DFT results

## Ti₃C₂Bi [P6₃/mmc]
r2SCAN meta-GGA results
ε_2 at 3 eV excluding the intraband (Drude) term: 15
ε_2 at 5 eV excluding the intraband (Drude) term: 11

## K₂CeMgS₄ [P2/m]
r2SCAN+rVV10 results
DOS-weighted average of E − E_VBM over occupied S 3p states: -1.23 eV